crystal; space group; system; theory; remark; result
TiN; Fm-3m; interstitial Rh; RPBE on r2SCAN geometries; not checked against measurements; dissolution energy of Rh, referenced to bulk Rh 8.82 eV
V2AlC; P63/mmc; Y on Al's site; r²SCAN; not checked against measurements; dissolution energy of Y with elemental bulk Y and Al as reference states 2.33 eV
RhAl; Pm-3m; Nb on Al's site, rich limits set by the pure elements or spontaneous vacancies, ignoring other compounds; r²SCAN; not checked against measurements; "heat of solution of bulk niobium at the Rh-rich limit 0.10 eV; heat of solution of bulk niobium at the Al-rich limit 1.88 eV"
Ti2CN; I41/amd; Cd on N's site, an ordered alloy; optB86b-vdW on r2SCAN geometries; not checked against measurements; solution energy of Cd relative to bulk Cd and N₂ 8.79 eV